Simulation summary

formula  case  functional  remark  result
corundum (aluminum(III) oxide)  Gd incorporated on the Al sublattice, neutral, 1e20 defects/cm³  r2SCAN + T-matrix and Boltzmann transport  this method missed its lab check  mean inverse phonon lifetime at 2 THz from the defect mass difference alone 2.6 ns⁻¹; mean inverse phonon lifetime at 3 THz from the defect mass difference alone 31 ns⁻¹; mean inverse phonon lifetime at 4 THz from the defect mass difference alone 400 ns⁻¹; mean inverse phonon lifetime at 6 THz from the defect mass difference alone 100 ns⁻¹; mean inverse phonon lifetime at 8 THz from the defect mass difference alone 73 ns⁻¹; mean inverse phonon lifetime at 12 THz from the defect mass difference alone 43 ns⁻¹
amorphous In-Ga-Zn oxide (In:Ga:Zn = 1:2:1)  Ga atom (bonded to 4 O; 3.86 Å from the defect) at interstitial H (charge -1; as a hydroxyl; nearest metals Ga at 2.4 Å, In at 2.5 Å, Ga at 3.0 Å, In at 3.3 Å and Ga at 3.3 Å)  LAK on r2SCAN geometries  such values missed their lab check; a learned potential made the glass; metals trap two of the electrons, and in HSE06 such forms are almost never as stable as charge +1; includes a lasting rearrangement of the glass  ⁷¹Ga NMR quadrupolar coupling parameter C_Q 18.9 MHz